Computed values

According to r2SCAN, Ni4FeMn3 (P4/mmm) has a lowest optical phonon at the zone centre (negative if imaginary) of 81.07 cm⁻¹.
At the PBEsol level, GaMnInCl6 (P312) ((10-11)-layered antiferromagnetic order) shows a volume of 26 Å³ per atom.
According to PBEsol, Ta3Sr4NaO12 (Im-3m) has an electron effective mass of 0.72 electron masses.
At the MACE-MPA-0 (machine-learned potential) level, ordered In0.5Al0.5P (P-4m2) (at 2 gigapascals) shows a volume of 23 Å³ per atom.
According to PBEsol, Cu5Hg (P4/mmm) has a calculated band gap of 0.0 eV.
At the SOGGA level, ZrCdO3 (Pnma) shows a formation energy of -2.5 eV per atom.
According to PBEsol, InTlHf2Sc4 (P4/mmm) (+1.5% biaxial strain parallel to (001)) has a volume of 22 Å³ per atom.
According to HLE17, In2S2Te (R3m) (-0.75% strain applied along the [0001] axis) has a density of states within about 0.2 eV of the Fermi level of 0.239 states/eV per atom.
According to HSE06, Ir5RuMoTa (Pmm2) (remark: doubtful: it includes the strain energy of another functional's geometry) has a formation energy of -0.6 eV per atom.
According to GAM, TiNb4Mo5 (P4/mmm) has a formation energy of -0.1 eV per atom.
According to r2SCAN, A15 SnTa3 (+1% strain applied along the [111] axis) has a lattice constant a of 5.302 Å, a density of 14.74 g/cm³, a mean distance to the nearest neighbour of 2.729 Å, a shortest distance from Sn to its first shell of neighbours of 2.963 Å, a longest distance from Sn to its first shell of neighbours of 2.964 Å and a mean transverse strain of -0.410 %. Experimentally, unstrained SnTa3 (A15, Pm-3n) has a = 5.277 Å (low state of order).
According to sX-LDA, SnPbO2 (Pmmn) has a calculated smallest direct gap of 0.614 eV and a median energy of the optical transitions of 2.886 eV.